Simulation summary

| Formula | Symmetry | Theory | Calculated minimum vertical gap between the valence and conduction bands [eV] | Theoretical density [g/cc] | Energy above the convex hull of competing phases [meV atom⁻¹] | lab value |
|---|---|---|---|---|---|---|
| tetragonal Cs2UO4 | I4/mmm | HSE06 | 3.89 | 6.43 | -78 | density 6.6 g/cm³ (tetragonal, 298 K) |